- V2Au (C2/m), -1.6% uniaxial strain along [001]: PET-OMat-S (machine-learned potential) strain-induced change in total energy 0.971 meV per atom, uniaxial stress (+ tensile, − compressive) -1.373 GPa
- BaSrZn<sub>4</sub>O<sub>6</sub> (barium strontium zinc oxide) (#12): PBEsol transverse acoustic velocity v<sub>T</sub> in polycrystalline form 2.956 km/s, Debye temperature from elastic constants 422.2 K
- Ag<sub>2</sub>Y<sub>2</sub>SeS<sub>3</sub> (#8): LDA average electron effective mass 0.98 mₑ
- Co<sub>2</sub>Zn<sub>2</sub>Si (cobalt zinc silicide) (#164): MACE-MPA-0 (machine-learned potential) K<sub>0</sub> 143 GPa
- YZrO<sub>2</sub> (yttrium zirconium oxide) (#123): HSE06 electronic density of states near the Fermi level (within about 0.2 eV) 0.389 states/eV per atom, mean Fermi velocity ⟨v<sub>F</sub>⟩ 6.419 10⁵ m/s
- scheelite VLuO<sub>4</sub>, +3% shear strain between [100] and [001]: r2SCAN lowest ω<sub>opt</sub>(Γ) (< 0 if imaginary) 111.7 cm⁻¹, orientationally averaged electronic relative permittivity ε<sub>r</sub>,∞ 4.847, orientationally averaged refractive index in the long-wavelength limit 2.202
- In<sub>4</sub>Si<sub>3</sub>GeO<sub>14</sub> (#6): r2SCAN average of the 7 shortest interatomic distances from the In site 2.275 Å
- Ni<sub>2</sub>SiO<sub>4</sub> spinel, +1.6% biaxial strain in the (110) plane, other dimensions held: optB88-vdW calculated E<sub>gap</sub> 0.83 eV
- YGa<sub>4</sub>AlAs<sub>6</sub> (yttrium gallium aluminum arsenide) (#156): MACE-MPA-0 (machine-learned potential) C<sub>44</sub> 1.80 GPa, ν<sub>H</sub> 0.410
- Hf3GeO8 (Pmmm): r2SCAN lowest ω<sub>opt</sub>(Γ) (< 0 if imaginary) 57.75 cm⁻¹, orientationally averaged electronic relative permittivity ε<sub>r</sub>,∞ 4.450, orientationally averaged refractive index in the long-wavelength limit 2.110
- Hf2Ti2C (P-3m1), on the lattice of Hf2Ti2O: LAK electronic density of states near the Fermi level (within about 0.2 eV) 0.632 states/eV per atom
- SnSi<sub>4</sub>Ge<sub>2</sub>C (#6): PET-OMAD-S (machine-learned potential) (remark: without LO-TO splitting) maximum zone-center phonon frequency (no LO-TO splitting) 734 cm⁻¹
- NbCo<sub>5</sub> intermetallic (#65), on the lattice of NbIr5: MACE-MPA-0 (machine-learned potential) lowest ω<sub>opt</sub>(Γ) (< 0 if imaginary) 55.73 cm⁻¹
- CdSe (cadmium selenide) (#136): HSE06 volumetric mass density 5.206 g/cm³, mean nearest-neighbour distance 2.635 Å, a-axis length 7.477 Å, c-axis length 4.368 Å, average of the 4 shortest interatomic distances from the Se site 2.666 Å; vs observed: CdSe (P63mc): density = 5.66 g/cm³
- Ir<sub>2</sub>CaSiGe (#107), -1% biaxial strain in the (100) plane: PET-OMat-S (machine-learned potential) volume 17.4 Å³/atom
- BiY<sub>2</sub>SbS<sub>6</sub> (#6): PET-OMAD-S (machine-learned potential) arithmetic mean of the Voigt and Reuss shear moduli 29.50 GPa, Hill Young's modulus E<sub>H</sub> 76.16 GPa, highest zone-center phonon frequency of the computed cell 323.4 cm⁻¹, ν<sub>H</sub> 0.291, speed of sound (longitudinal, polycrystalline) 4.425 km/s, transverse acoustic velocity v<sub>T</sub> in polycrystalline form 2.403 km/s
- ScAl5N6 (P-4m2): PBEsol (remark: doubtful) hole conductivity effective mass (directional harmonic mean) 1.215 mₑ
- ScAgSe<sub>2</sub> (scandium silver selenide) (#12): r2SCAN volume 21.8 Å³/atom
- CdZnGe<sub>2</sub>Bi<sub>4</sub> (#82): MACE-MPA-0 (machine-learned potential) volume 33.9 Å³/atom
- BeSe (beryllium selenide) (#164), on the lattice of BeS: r2SCAN+D3(BJ) mean nearest-neighbour distance 2.150 Å, average of the 4 shortest interatomic distances from the Se site 2.182 Å
- FeCo<sub>2</sub>AlC (iron cobalt aluminum carbide) (#123), +2% biaxial strain in the (100) plane: HSE06 net spin moment 1.01 Bohr magnetons per atom
- CaMgRh<sub>2</sub>N<sub>2</sub> (calcium magnesium rhodium nitride) (#123): r2SCAN C<sub>33</sub> 654.8 GPa, C<sub>44</sub> 41.52 GPa, ν<sub>H</sub> 0.325, speed of sound (longitudinal, polycrystalline) 5.829 km/s, transverse acoustic velocity v<sub>T</sub> in polycrystalline form 2.969 km/s, Debye temperature from elastic constants 407.6 K
- wurtzite InP (#186), -2.4% biaxial strain in the (11-20) plane: PBEsol lowest ω<sub>opt</sub>(Γ) (< 0 if imaginary) 44.91 cm⁻¹
- TaNb<sub>4</sub>Mo intermetallic (#65): rVV10 volume 18.3 Å³/atom